First-principles data

## YAg5 in F-43m, neutral Y-on-Ag antisite (6-fold site), 24-atom cell
vdW-DF-cx results
density of states within about 0.4 eV of the Fermi level: 0.448 states/eV per atom

## AuIn₂La₃MgPt₂ in Amm2, (110) surface, 8.0 Å film
PBEsol results
computed band gap: 0.00 eV

## AlGa₂Pt₄Sr in R3̄m, Na substituting for Sr, 1 in 4
r2SCAN results
lattice constant a: 4.282 Å
lattice constant c: 27.23 Å
mean distance from the doped site to its 14 nearest neighbours: 3.404 Å
change in volume per atom: -1.055 %

## C15 TiCo2 in Fd-3m, K substituting for Ti, 1 in 8
r2SCAN results
density of states within about 0.4 eV of the Fermi level: 1.281 states/eV per atom

## Br₆GeScTl in P312, (112̄0) surface, 14.0 Å film
TM results
computed band gap: 2.87 eV

## Sr2Au2PAs in P-6m2, neutral Au vacancy (next to 3 P), 24-atom cell
r2SCAN results
mean outward shift of the defect site's first shell of neighbours: 0.019 Å
largest shift of a host atom: 0.091 Å

## Ru in R-3m, (0001) surface, 10.7 Å film
PBEsol results
density of states within about 0.2 eV of the Fermi level: 1.058 states/eV per atom

## Au₃PtSc₄ in Pmmm, neutral Sc vacancy (next to 8 Au), 32-atom cell
HSE06 results
density of states within about 0.4 eV of the Fermi level: 0.500 states/eV per atom

## LaMo₂O₈Rb in P4/nnc, neutral Mo vacancy, 24-atom cell
HSE06 results
mean outward shift of the defect site's first shell of neighbours: -0.335 Å
largest shift of a host atom: 0.912 Å

## B₃Ca₄LuO₁₀ in Cm, neutral B vacancy (site 2 of 2), 36-atom cell
r2SCAN results
net spin moment of the cell: 1 μB
largest spin moment on one atom: 0.456 μB

## Cs₂I₆Po in Fm3̄m, (111) surface, 20.3 Å film
PBEsol results
surface energy: 0.06 J/m2

## Ti3AlP in Cmcm
PBEsol results
density of states within about 0.4 eV of the Fermi level: 0.833 states/eV per atom
shear modulus (Hill average): 52.64 GPa
Young's modulus (Hill average): 137.8 GPa
highest zone-centre vibration of the computed cell: 513.6 cm⁻¹
Poisson's ratio (Hill average): 0.309
longitudinal speed of sound in a polycrystal: 6.820 km/s